Calculated properties

Task: estimate the r2SCAN+rVV10//rev-vdW-DF2 result for the reaction Ru(cod)* → Ru(cyclo[CCH2CH2CHCHCH2CH2CH])* + H* on Ru(0001) (cod: 1,5-cyclooctadiene) (remark: this method puts whole depositions too far uphill).
Answer: reaction energy (each species adsorbed separately) -0.56 eV